First-principles data

According to RPBE-D3//r2SCAN+rVV10, GeH2 adsorbed on α-cristobalite SiO2(101) with 4.9 single silanols per nm² (coverage 0.61 per nm², intact) (remark: the same calculation in r2SCAN+rVV10 missed its lab check; at best metastable, as a reacted form is lower in r2SCAN+rVV10) has an adsorption energy (negative if bound) of -0.67 eV.
According to transition-state theory on rev-vdW-DF2//r2SCAN+rVV10, the reaction [C5HF6O2]* + Ru(EtCp)2 → EtCp* + [C5HF6O2]Ru(EtCp) (Ru(EtCp)2 = bis(ethylcyclopentadienyl)ruthenium) at a full inhibitor layer of hexafluoroacetylacetone (enol) (bound by Hhfac + NH2* → C5HO2F6* + NH3; 1.7 per nm²) on amorphous Si₃N₄ surface with 4.3 NH₂ nm⁻² and 4.3 NH nm⁻² (in-plane cell area 1.16 nm², pressure of the gas 10 Pa) (remark: not checked against measurements; from a constrained structure, not a true saddle; its edge-sharing tetrahedra may be unusually reactive; one patch of a glass that a learned potential made; the slab has a lower form; with estimated vibrations) has a log10 of the first-order rate constant for reaction of the adsorbed species, in s⁻¹, at 250 °C of -35.5.
At the harmonic transition-state theory on RPBE//rev-vdW-DF2 level, the reaction CH2C(CH)CH2O* → CH2C(C)CH2O* + H* on Ru(10-15) shows a log10 k_fwd (s⁻¹) at 200 °C of 13.0, a log10 k_fwd (s⁻¹) at 300 °C of 13.1, a log10 k_fwd (s⁻¹) at 400 °C of 13.1 and a log₁₀(k_−1/s⁻¹), reverse step, per site with θ = 1 for each reacting adsorbate, T = 300 °C of 4.6.
At the optB88-vdW//rev-vdW-DF2 level, the CH₃N(CH₃)CH₂CN(CH₃)CH₃ adsorbate on Ni(111) (remark: the same calculation in rev-vdW-DF2 missed its lab check) shows an E_form (ref. CH₄(g), NH₃(g), H₂(g)) of 4.67 eV.
According to scalar-relativistic ωB97M-V, a pair of neutral Cd and Hf atoms in vacuum (state: lowest found, energy reference: free atoms) (remark: not checked against measurements) has an interatomic potential at 0.9 Å of 407.0 eV and an interatomic potential at 1 Å of 252.7 eV.
At the ωB97M-V//PBE0-D3(BJ) level, the gas-phase reaction SnCl4(PH3) → SnCl4 + PH3 (remark: not checked against measurements) shows a bond strength as the dissociation enthalpy at T = 298 K of 7.6 kJ mol⁻¹, a free energy change ΔG for the reaction at 298 K, 1 bar of -31 kJ mol⁻¹, a free energy change ΔG for the reaction at 500 K, 1 bar of -58 kJ mol⁻¹ and a free energy change ΔG for the reaction at 700 K, 1 bar of -85 kJ mol⁻¹.
At the RPBE on rescaled PBEsol geometries level, a free-standing 0.74 nm thick (11-20) film of Co (space group P63/mmc) (6 atomic layers, 300 K, current along [0001]) (remark: not checked against measurements) shows a ballistic conductance per unit width for a Fermi level shift of -0.2 eV of 9.15 G₀/nm, a ballistic conductance per unit width for a Fermi level shift of -0.1 eV of 9.35 G₀/nm, a ballistic conductance per unit width for a Fermi level shift of +0.1 eV of 10.0 G₀/nm and a ballistic conductance per unit width for a Fermi level shift of +0.2 eV of 11.5 G₀/nm.
At the transition-state theory on r2SCAN+rVV10 level, the reaction TaCl5 → TaCl4* + Cl* on bare W(110) (1.13 nm² cell, gas at 10 Pa) (remark: this method missed its lab check on sticking probabilities; an upper limit; no saddle was found) shows a log10 γ (γ = reaction probability per collision) at 250 °C of 0.0.
At the harmonic transition-state theory on r2SCAN+rVV10//rev-vdW-DF2 level, the reaction Mo(cyclo[C(CH2CH2)CHCHCHCH])* → Mo* + cyclo[C(CH2CH2)CHCHCHCH]* on Mo(110) (remark: the same calculation in rev-vdW-DF2 missed its lab check on barriers; the barrier may be far too high, as the path may not begin at the reactant's lowest pose; DFT didn't follow the whole path) shows a log10 k_fwd (s⁻¹) at 200 °C of 1.4, a log10 k_fwd (s⁻¹) at 300 °C of 3.5, a log10 k_fwd (s⁻¹) at 400 °C of 4.9 and a log₁₀(k_−1/s⁻¹), reverse step, per site with θ = 1 for each reacting adsorbate, T = 300 °C of 3.1.
According to r2SCAN+rVV10, the reaction OMe* → O* + CH3* (ligand's decomposition on a metal; following MeOH → OMe* + H) on unpassivated Rh(111) surface (0.99 nm² supercell) (remark: r2SCAN+rVV10's magnetism here may be an artefact) has a barrier height of 1.47 eV and a reverse barrier of 1.48 eV.
According to HSE06 hybrid DFT, an N(Si)2 dangling-bond defect near the interfaces of Si₃N₄ with the polar faces of GaN (4.8 Å into the amorphous Si3N4 from interface 2, the N face, (000-1), of GaN against Si3N4, total charge 0, reaction: N-H + H′2 → N-H′ + HH′) (remark: one path at one site in one model; not checked against measurements) has an E_rel of the initial state (ref. charge-neutral passivated site alone and free H₂) of 0.65 eV and an energy of the final state with respect to the neutral passivated site alone and a free H₂ molecule of 0.65 eV.
According to optB88-vdW//rev-vdW-DF2, the reaction Si2H6* → 2 SiH3* on Si-terminated tetragonal MoSi2(112) precovered with 12.1 O per nm² (supercell area of 1.24 nm²) (remark: not checked against measurements; the surface itself rearranges; the layer has a lower arrangement that the search missed; may include a further rebuilding of the surface) has a surface reaction energy ΔE, each adsorbate in its own cell of 0.55 eV.
According to r2SCAN meta-GGA, the Σ13 (31-40) twin boundary in WC-type WC (remark: not checked against measurements) has a work of separation from the relaxed surface energies of the pristine crystal of 4.86 J/m² and a bulk cleavage energy on the grain boundary planes of 8.17 J/m².
At the DFT (PBEsol) level, O-deficient, Al-doped monoclinic ZrO₂ (P21/c), 6.25% of cation sites holding Al and 1.56% of O sites empty for charge neutrality (in-plane cell vectors of the polar phase's (001) plane scaled by +1% biaxial strain, own orientation of lowest energy, one special quasi-random Zr₃₀Al₂O₆₃ cell) (remark: not checked against measurements) shows a minimum pseudocubic lattice parameter of 5.084 Å, a length of the middle pseudocubic axis of 5.169 Å and a longest edge of the pseudocubic cell of 5.293 Å.
According to DFT-LDA, Co substituting for Al at the (211) twin boundary in θ-CuAl2 (solute coverage 2.71 atoms/nm²) (remark: may include another fault beside the boundary; the functionals differ on the solute's moment) has a m_Co, magnetic moment of the Co solute of 0.00 μB.
According to PBE0-D3(BJ)//ωB97X-D3(BJ), dissociative ionization of gas-phase IrCl₄ by electron impact to give IrCl₃⁺ + Cl + 2e⁻ (remark: not checked against measurements; a ground state's spin is unsure) has a thermochemical threshold Eth(0 K) of 11.73 eV.
At the r2SCAN meta-GGA level, an O atom (neighbours Ga at 1.85 Å (which has 4 O), Ga at 1.90 Å (5 O), In at 2.09 Å (3 O); 3.79 Å from the defect) at an O vacancy holding one H (charge -1; as H on metal; the missing O was bonded to 2 In and 2 Zn; nearest metals In at 1.5 Å, In at 2.1 Å, Zn at 2.5 Å, Zn at 2.6 Å and Ga at 3.9 Å) in underdense amorphous InGaZnO₄ of density 5.24 g/cm³ (remark: not checked against measurements; a learned potential made the glass; metals trap two of the electrons, and in HSE06 such forms are almost never as stable as charge +1; without the cell's charged background, about 0.2 eV higher per unit of positive charge; with the core hole its sign may differ) shows a ΔEB(O 1s, initial state) with respect to the pristine-film O average of -0.42 eV and an initial-state O 1s core-level binding energy shift relative to the same atom in the defect-free structure of -1.54 eV.
At the scalar-relativistic r2SCAN level, an isolated pair of neutral K and Br atoms (lowest electronic state found, spin-unrestricted) shows a net number of unpaired spins at a separation of 0.5 Å of 2, a net number of unpaired spins at a separation of 0.6 Å of 2, a net number of unpaired spins at a separation of 0.7 Å of 2, a net number of unpaired spins at a separation of 0.8 Å of 2, a net number of unpaired spins at a separation of 0.9 Å of 2 and a net number of unpaired spins at a separation of 1 Å of 2.
At the r2SCAN+rVV10 on r2SCAN geometries level, one impact of a neutral 25 eV Ar atom on clean Si(100)-p(2×2) (buckled dimers) + 10.2 Cl/nm² (incident along the normal, on a line that passes 1.55 Å from Cl 0.7 Å below the top and 1.81 Å from Cl 1.9 Å below the top, slab at 0 K) (remark: not checked against measurements; one trajectory, not a mean) shows a post-impact energy of the relaxed slab and all species leaving it, kinetic energy excluded, with respect to the original slab and the isolated projectile of 2.31 eV.
According to CCSD(T)//ωB97X-D3(BJ), the protonolysis reaction TiBr₄(g) + HI(g) → TiBr₃I(g) + HBr(g) (remark: the same calculation in ωB97M-V missed its lab check on transition metals' reaction enthalpies) has a ΔH_rxn at 298 K of 6.6 kJ mol⁻¹.
At the ωB97X-D3(BJ) level, gaseous SiF3(NMe2)⁺ (doublet, cation of: (dimethylamino)trifluorosilane) shows a charge on the Si atom from Hirshfeld population analysis (HPA) of 0.73 e, a Hirshfeld charge per F atom of -0.13 e, a Hirshfeld charge of the dimethylamido group of 0.67 e, a spin population (Hirshfeld) of the silicon atom of 0.04, a Hirshfeld spin population on each F atom of 0.00 and a Hirshfeld ρ_spin(NMe₂) of 0.94.
At the CCSD(T)//ωB97X-D3(BJ) level, dissociative electron ionisation of an isolated ReO₂(OH) molecule into ReO₂⁺, neutral OH and 2 outgoing electrons (remark: not checked against measurements; some of this molecule's thresholds have a large triples correction; a ground state's spin is unsure) shows a thermochemical threshold Eth(0 K) of 14.40 eV.
According to DFT (PBEsol), a supported Ag_4 cluster on bare TiN(111), Ti-terminated (energetically best mounded or standing shape) (remark: the program warned about an electronic state; the slab's magnetism may be an artefact) has a r_min(Ag-Ag) within the cluster of 2.73 Å, a shortest distance to a surface Ti atom of 2.74 Å, a cluster net charge from Bader analysis of -1.79 e, a cluster net spin magnetic moment from Hirshfeld analysis of 0.0 μB and an adhesion energy relative to the free cluster frozen in its supported geometry (positive = bound) of 8.05 eV.
At the ωB97M-V//r2SCAN+rVV10 with a CCSD(T) cluster correction level, the reaction Ge2H5* → GeH* + GeH4(g) (elimination from an adsorbed fragment; the group's GeH3 leaves with one of its own H atoms) at two bonded surface atoms (Ge-Ge2H5 and Ge-H) on otherwise H-covered Si(110) (1.25 nm² cell) (remark: not checked against measurements; the products lie above the transition state; the saddle covers only part of the step) shows a barrier height of 1.57 eV and an effective energy barrier including the desorption step (largest climb from any state to any later state) of 1.71 eV.
At the LDA on r2SCAN+rVV10 geometries level, a Pca2_1 ZrO₂ (011) slab in vacuum (8 cation layers) (polar axis c, in-plane lattice relaxed, with areas as cut, with 1 × (OH⁻ added on the positive face and H⁺ added on the negative face) per 38 Å² cell) (remark: not checked against measurements; rough, as the bare film leaves this phase) shows a reaction energy ΔE per +/− charge pair deposited on the surfaces of the adsorbate-free slab, with H₂O as reactant (negative if downhill) of 0.197 eV.
According to ωB97M-V//ωB97X-D3(BJ), the protonolysis reaction SiF₄(g) + HCl(g) → SiClF₃(g) + HF(g) has a transmission coefficient κ (Eckart tunneling, highest TS, 100 °C) of 1.5, a transmission coefficient κ (Eckart tunneling, highest TS, 200 °C) of 1.3, a transmission coefficient κ (Eckart tunneling, highest TS, 300 °C) of 1.2 and a transmission coefficient κ (Eckart tunneling, highest TS, 400 °C) of 1.1.
According to LAK ΔSCF on r2SCAN geometries, an In atom (with a share of the trapped electrons; neighbours O at 2.12, 2.16, 2.24, 2.46 and 2.51 Å; nearest metal In at 2.81 Å; 3.75 Å from the defect) at interstitial H (charge -1; as a hydroxyl; nearest metals Ga at 2.3 Å, In at 2.4 Å, In at 2.6 Å, Zn at 2.7 Å and In at 2.7 Å) in non-crystalline In–Ga–Zn oxide with [In]:[Ga]:[Zn] = 4:1:1 (remark: not checked against measurements; a learned potential made the glass; metals trap two of the electrons, and in HSE06 such forms are almost never as stable as charge +1; without the cell's charged background, about 0.2 eV higher per unit of positive charge) has an EB(In 3d) − ⟨EB(In 3d, defect-free film)⟩ of -0.43 eV.
According to ωB97M-V without VV10//ωB97X-D3(BJ), gaseous Si(OSiH3) (name: (siloxo)silicon) (remark: not checked against measurements) has a mean static electronic polarizability ⟨α⟩ of 10.0 Å³.
At the RPBE at r2SCAN's lattice level, the C_O–Nb_Hf pair in monoclinic hafnium oxide (charge -1, at a 4-fold site of O, C1 symmetry, local vibrational mode: the only one, mainly a stretch of Nb-C) (remark: its lab check passed, but had no case like this) shows a harmonic wavenumber of 907 cm^-1.
At the r2SCAN+rVV10 level, Zn/W co-doped zinc-blende AlN (25% Zn and 8.33% W, as fractions of cation sites) (fully relaxed, single Al₃₂Zn₁₂W₄N₄₈ SQS) shows a volume per cation site of 22.07 Å³.
According to harmonic transition-state theory on optB88-vdW//rev-vdW-DF2, Ta(N(CH₃)₂)5* → Ta(N(CH₃)₂)4* + N(CH₃)₂* on the Al-terminated Al₃Ta(110) surface (remark: the same calculation in rev-vdW-DF2 missed its lab check on barriers) has a log10 k_fwd (s⁻¹) at 200 °C of 2.7, a log10 k_fwd (s⁻¹) at 300 °C of 3.8, a log10 k_fwd (s⁻¹) at 400 °C of 4.6, a log₁₀(k_−1/s⁻¹), reverse step, per site with θ = 1 for each reacting adsorbate, T = 300 °C of -7.5 and a log10 of the probability of reaction per surface impingement from the gas at 300 °C of -5.7.
According to LC-ωPBE-D3(BJ)/SMD//B3LYP-D4, the Hf–N hydrolysis step in wet etching of surface-oxidized hafnium nitride by pure water (Hf(OH)₃-NH₂ cluster) (pure-water hydrolysis, 3 explicit water molecules added) (remark: this method missed its lab check; the metal has fewer neighbors than in many solids, so may react far more easily than its film; the metal may hold too few waters; ωB97M-V's barriers on metals are below measured ones) has an activation free energy at 25 °C (largest rise from the reactants or any earlier minimum) of 57.7 kJ mol⁻¹ and a log10 of the reaction rate per bond in 1/s from the Eyring equation for pure water at 25 °C of 2.7.